First-principles data

We ran r2SCAN, for its lowest face on D019 Co₃Pt and found that its surface formation energy per unit area is 2.09 J m-2 and its workfunction ϕ is 4.96 eV.
We ran r2SCAN, for its lowest face on Ti₃Sn₇O₂₀ (Cmmm) and found that its surface formation energy per unit area is 1.04 J m-2 and its ionization potential of the surface is 7.60 eV.
When Ba2Bi2O5 (P21/c) is calculated with r2SCAN, for its lowest face, the surface formation energy per unit area is 0.31 J m-2 and the ionization potential of the surface is 4.99 eV.
We ran r2SCAN, for its lowest face on WGeAs (C2/m) and found that its surface formation energy per unit area is 1.10 J m-2 and its workfunction ϕ is 4.92 eV.
When Zr₄Ga₃Ge (Pmm2) is calculated with r2SCAN, for its lowest face, the surface formation energy per unit area is 1.59 J m-2 and the workfunction ϕ is 3.16 eV.
When cubic double perovskite Ba₂ZnUO₆ is calculated with r2SCAN, for its lowest face, the surface formation energy per unit area is 0.83 J m-2 and the ionization potential of the surface is 4.65 eV.
We ran r2SCAN, for its lowest face on α-tungsten monoboride and found that its surface formation energy per unit area is 2.43 J m-2 and its workfunction ϕ is 4.78 eV.
We ran r2SCAN, for its lowest face on Hf₄PdAg (P4/mmm) and found that its surface formation energy per unit area is 1.48 J m-2 and its workfunction ϕ is 3.83 eV.
We ran r2SCAN, for its lowest face on τ-Ni₂₁B₆Sb₂ and found that its surface formation energy per unit area is 1.98 J m-2 and its workfunction ϕ is 4.88 eV.
When NaTa3N5 (Cmcm) is calculated with r2SCAN, for its lowest face, the surface formation energy per unit area is 1.04 J m-2 and the workfunction ϕ is 2.04 eV.
When W2NiB2 (Immm) is calculated with r2SCAN, for its lowest face, the surface formation energy per unit area is 3.16 J m-2 and the workfunction ϕ is 5.01 eV.
When SrMg4Ag2 (P42/mnm) is calculated with r2SCAN+rVV10, for its lowest face, the surface formation energy per unit area is 0.88 J m-2 and the workfunction ϕ is 3.59 eV.
When La₃Si₂ (P4/mbm) is calculated with r2SCAN, for its lowest face, the surface formation energy per unit area is 0.89 J m-2 and the workfunction ϕ is 2.63 eV.
We ran r2SCAN, for its lowest face on ScTi₄N₅ (Immm) and found that its surface formation energy per unit area is 1.45 J m-2 and its workfunction ϕ is 2.61 eV.
We ran r2SCAN, for its lowest face on Ni₁₃Ir₃ (Amm2) and found that its surface formation energy per unit area is 2.11 J m-2 and its workfunction ϕ is 5.05 eV.
We ran r2SCAN+rVV10, for its lowest face on wurtzite-stannite Cu₂MgSiSe₄ and found that its surface formation energy per unit area is 0.34 J m-2 and its ionization potential of the surface is 5.14 eV.
We ran r2SCAN, for its lowest face on Zr₃CP (Cmcm) and found that its surface formation energy per unit area is 1.77 J m-2 and its workfunction ϕ is 3.60 eV.
When SrIr₂Si₂ (I4/mmm) is calculated with r2SCAN, for its lowest face, the surface formation energy per unit area is 1.14 J m-2 and the workfunction ϕ is 1.57 eV.
We ran r2SCAN, for its lowest face on Fe₂P₅O₁₆ (P2/c) and found that its surface formation energy per unit area is 0.49 J m-2 and its workfunction ϕ is 8.38 eV.
When Hf₃V₂Ge₃ (P6₃/mcm) is calculated with r2SCAN, for its lowest face, the surface formation energy per unit area is 1.87 J m-2 and the workfunction ϕ is 4.84 eV.
When CoSn3 (Cmce) is calculated with r2SCAN+rVV10, for its lowest face, the surface formation energy per unit area is 0.70 J m-2 and the workfunction ϕ is 4.37 eV.
When Sb₄SiSe₄ (P3̄m1) is calculated with r2SCAN+rVV10, for its lowest face, the surface formation energy per unit area is 0.18 J m-2.
When Ti₃RuPd₄ (P4/mmm) is calculated with r2SCAN, for its lowest face, the surface formation energy per unit area is 1.81 J m-2 and the workfunction ϕ is 4.64 eV.
When Sc4C2As (Cmcm) is calculated with r2SCAN, for its lowest face, the surface formation energy per unit area is 1.13 J m-2 and the workfunction ϕ is 3.48 eV.
When Sr₂Cu₂In (Immm) is calculated with r2SCAN+rVV10, for its lowest face, the surface formation energy per unit area is 0.76 J m-2 and the workfunction ϕ is 2.33 eV.
We ran r2SCAN, for its lowest face on NdPd₃S₄ (Pm3̄n) and found that its surface formation energy per unit area is 0.81 J m-2 and its workfunction ϕ is 5.00 eV.
We ran r2SCAN+rVV10, for its lowest face on Sb₄Te₂SeS₃ (Pmc2₁) and found that its surface formation energy per unit area is 0.24 J m-2.
When double perovskite La₂MgGeO₆ is calculated with r2SCAN, for its lowest face, the surface formation energy per unit area is 1.22 J m-2 and the ionization potential of the surface is 6.32 eV.
When MnCoGa (I4mm) is calculated with r2SCAN, for its lowest face, the surface formation energy per unit area is 1.53 J m-2 and the workfunction ϕ is 3.82 eV.
We ran r2SCAN, for its lowest face on Ni₅O₆ (C2/m) and found that its surface formation energy per unit area is 0.93 J m-2 and its ionization potential of the surface is 5.28 eV.
When AlB2-type CrB2 (P6/mmm) is calculated with r2SCAN, for its lowest face, the surface formation energy per unit area is 2.14 J m-2 and the workfunction ϕ is 4.94 eV. Experiment gives CrB2 (P6/mmm) a work function of 3.36 eV.
When Ta₄SiTe₄ (Pbam) is calculated with r2SCAN+rVV10, for its lowest face, the surface formation energy per unit area is 0.15 J m-2 and the workfunction ϕ is 4.87 eV.